Computed values

HN(CH3)2 surface species on tetragonal MoSi2(110) with Mo and Si in the outermost layer by detailed balance with unit sticking on r2SCAN+rVV10//rev-vdW-DF2 (remark: the same calculation in rev-vdW-DF2 missed its lab check on binding energies) -> log10 of the desorption rate constant in s⁻¹ at 200 °C 2.9, log10 of the desorption rate constant in s⁻¹ at 300 °C 5.3, log10 of the desorption rate constant in s⁻¹ at 400 °C 7.0
amorphous InGaZnO4 with 6.9 OH per nm², Ti atom (in C6H18N3Ti; bonded to 3 N, and to 2 O of the surface) of the adsorbed product of the step O-H* + Ti(NMe2)4 → O-Ti(NMe2)3* + HNMe2, coverage 0.86 per nm² by HSE06 ΔSCF on r2SCAN+rVV10 geometries (remark: its lab check passed, but had no case like this; one small patch, and a learned potential made the glass; the surface is metastable, as it has a lower form; its calibration, in a metal, may not carry over; the product may have lower forms; less sure for a transition metal in a compound) -> Ti 2p3/2 binding energy (referenced to the vacuum level of the adsorbate-free surface, calibrated to one measured line) 461.13 eV
uncovered (110) face of molybdenum, band of the in-plane vibration of H bonded to three Mo (mixed with the up-and-down vibration of H bonded to three Mo; 2 modes per cell) at the reacting site after the step EtSH → SEt* + H* (EtSH dissociates at a bond to H), A_cell = 1.1 nm² by rev-vdW-DF2 (remark: such values missed their lab check in r2SCAN+rVV10; the product may have lower forms) -> intensity-weighted mean harmonic frequency 725 1/cm
(101) surface of α-cristobalite SiO2 with 4.9 F/nm², ligand transfer F* + AlCl(CH3)2 → CH3* + AlFCl(CH3), which hands CH3 to a top Si atom (originally bonded to 3 O and 1 F), A = 1.63 nm² per surface cell by RPBE//r2SCAN+rVV10 (remark: not checked against measurements) -> ΔE_ads before reaction (negative if bound) 0.16 eV, energy change of reaction, separated reactants to products after desorption -0.55 eV, reaction energy with products still adsorbed, relative to the separated reactants -0.46 eV, ΔE_des of the gaseous product -0.09 eV
β-Si3N4, nitrogen–silicon divacancy (V(N)–V(Si)), N site type: 3 × Si at mean 1.73 Å, spin polarization 1 μB at q = -2 and 0 μB at q = -3 by HISS (remark: one charge is never the lowest (negative U); such values missed their lab check) -> E_rel (q = -2, from the q = -3 geometry) 0.94 eV, Huang–Rhys factor on the q = -2 potential energy surface, starting from the q = -3 structure 14, effective phonon energy at charge -2, -2/-3 configuration coordinate 61 meV, E_rel (q = -3, from the q = -2 geometry) 1.02 eV, Huang–Rhys factor on the q = -3 potential energy surface, starting from the q = -2 structure 14, effective phonon energy at charge -3, -2/-3 configuration coordinate 64 meV
gaseous triethoxoaluminium (Al(OEt)3), Al atom (bonded to 3 O), isolated molecular species by PBEsol ΔSCF on r2SCAN+rVV10 geometries (remark: its lab check passed, but lacked some of these elements; its calibration, in a metal, may not carry over) -> Al 2p3/2 core ionization energy (vacuum-level reference, calibrated using one measured peak) 79.88 eV
diamond cubic Si, Au–F defect pair (Au(Si)–F(i)), N↑ − N↓ equivalent to 2 μB at q = 0 and 1 μB at q = -1 by HSE06 (remark: it has rearranged away from the named sites; the spin is unsure; one vibration describes it poorly; such values missed their lab check) -> Huang–Rhys factor on the q = 0 potential energy surface, starting from the q = -1 structure 24, effective phonon energy at charge 0, 0/-1 configuration coordinate 10 meV, Huang–Rhys factor on the q = -1 potential energy surface, starting from the q = 0 structure 20, effective phonon energy at charge -1, 0/-1 configuration coordinate 8 meV, spectral width of the emission at T = 0 K (e⁻ capture, initial q = 0) 0.06 eV, emission FWHM at 0 K for hole capture in charge state -1 0.07 eV
the reaction CH3C(CH)NCHCHNC(CH2)CH3* → CH3C(CH)NCHCHNC(CH)CH3* + H* on Al/Ni-terminated NiAl(110) by optB88-vdW//rev-vdW-DF2 (remark: not checked against measurements) -> reaction energy for separately adsorbed reactants and products -0.13 eV